Computed values

With PBEsol, we obtain for Cd₃Se₂Te [P3̄m1] an elastic constant C33 of 98.33 GPa and an elastic constant C44 of 33.15 GPa.

With GFN1-xTB (tight binding), we obtain for SnSi3C4 [P3m1] an elastic constant C33 of 416.4 GPa and an elastic constant C44 of 87.95 GPa.

Calculations on InGa2P3 [I-4m2] (on the lattice of InGa2As3) with PBEsol yield an elastic constant C33 of 84.02 GPa, an elastic constant C44 of 46.87 GPa, a Poisson's ratio (Hill average) of 0.152, a longitudinal speed of sound in a polycrystal of 4.925 km/s, a transverse speed of sound in a polycrystal of 3.156 km/s and an elastic Debye temperature of 355.4 K.

Calculations on BaSr2O3 [P-3m1] with PBEsol yield an elastic constant C33 of 153.9 GPa, an elastic constant C44 of 53.98 GPa, a Poisson's ratio (Hill average) of 0.258, a longitudinal speed of sound in a polycrystal of 5.293 km/s, a transverse speed of sound in a polycrystal of 3.023 km/s and an elastic Debye temperature of 380.8 K.

With PBE, we obtain for S [P3121] an elastic constant C33 of 95.60 GPa, an elastic constant C44 of 1.19 GPa and a Poisson's ratio (Hill average) of 0.257. As measured, S (amorphous, glassy) has a Poisson's ratio of 0.379 (273 K).

With PBEsol, we obtain for Zr2HfN3 [P-3m1] an elastic constant C33 of 438.2 GPa, an elastic constant C44 of 204.9 GPa, a Poisson's ratio (Hill average) of 0.249, a longitudinal speed of sound in a polycrystal of 7.180 km/s, a transverse speed of sound in a polycrystal of 4.150 km/s and an elastic Debye temperature of 604.7 K.

With PBE, we obtain for Pb₂MgSe₃ [P3̄m1] an elastic constant C33 of 82.29 GPa, an elastic constant C44 of 34.94 GPa, a Poisson's ratio (Hill average) of 0.281, a longitudinal speed of sound in a polycrystal of 3.518 km/s, a transverse speed of sound in a polycrystal of 1.940 km/s and an elastic Debye temperature of 214.7 K.

Calculations on Mg₂ZnN₂ [I4/mmm] with PBEsol yield an elastic constant C33 of 363.9 GPa and an elastic constant C44 of 30.74 GPa.